With r2SCAN meta-GGA, we obtain for the (211) surface plane of Mn-Co-Al compound Mn3Co4Al (space group I4/mmm) a surface energy of 2.40 J/m².
Calculations on AgGaTeSe (space group I212121) with HSE06 hybrid DFT yield a magnetic moment of 0.00 μB per atom.